transition-state theory on r2SCAN+rVV10 (no better than guessing on published processes) predicts that the initial uptake of bis(1-dimethylamino-2-propoxo)copper with no inhibitor on TiN(100) (bare) vs. a-Si$_{3}$N$_{4}$ (NH$_{2}$: 4.3 nm⁻², NH: 4.3 nm⁻²) (p$_{precursor}$ = 10 Pa) (remark: this method missed its lab check on sticking probabilities; first steps on ideal surfaces, not a film's selectivity; one patch of a glass that a learned potential made; the limits are for a further step that takes 1 s or no time; the slab has a lower form; this approach missed its lab check on selectivity; uptake on TiN(100) may be too high) has a lower-bound log₁₀ uptake-rate ratio, TiN(100)/Si$_{3}$N$_{4}$, at 150 °C of 0.0 and an upper limit of lg(R_TiN(100)/R_Si$_{3}$N$_{4}$) at T = 150 °C of 2.6.